With r²SCAN + T-matrix and Boltzmann transport, we obtain for Pd<sub>Zn</sub> in ZnO (zinc oxide) (charge state +1, 3 unpaired electrons, free-carrier scattering neglected, defect concentration 1 × 10²⁰ cm⁻³) (remark: this method missed its lab check on dopants that give free carriers; the defect's scattering is probably a little low; leaves out scattering by the defect's spin or reorientation; the longest shear waves are probably too slow) a mean inverse phonon lifetime at 0.5 THz from defect-induced force-constant changes alone of 0.034 ns⁻¹ and a mean inverse phonon lifetime at 1 THz from defect-induced force-constant changes alone of 0.45 ns⁻¹.